1. CsAlS₂ (space group C2/c): PBEsol+D3(BJ) conduction-band effective mass 0.31 m₀
2. In5GaSb6 (space group C222): DFT-HSE06 theoretical band gap 0.30 eV
3. Pb₃Mg₂Se₅ (space group R3̄m), +2% biaxial strain in (112̄0), no Poisson relaxation: DFT-r2SCAN theoretical minimum direct band gap 1.108 eV
4. NbSi (space group Amm2): DFT-r2SCAN formation energy from the elements -0.34 eV/atom